Computed values

Formula  Space group  System  Theory  Remark  Highest phonon wavenumber at q = 0 (without LO–TO splitting) [cm^-1]
MnCdP  #129  -  GGA-PBEsol  without LO-TO splitting  373
Al₂SiO₅  #63  in the Al₂TiO₅ lattice  r2SCAN+D3(BJ)  without LO-TO splitting  903
Al₄AgNi₂Co  #123  -  GGA-PBEsol  without LO-TO splitting  352
Cd5SeTe4  R3m  -3% biaxial strain in the (0001) plane  GGA-PBEsol  without LO-TO splitting  189